Calculated properties

[HISS] GaAl3N3P (Cm), -1.5% biaxial strain in the (010) plane: computed lowest direct band-gap energy E_dir = 1.758 eV, strain-induced change in total energy = 5.865 meV/atom, average in-plane stress (σxx + σyy)/2 (tensile > 0) = -5.011 GPa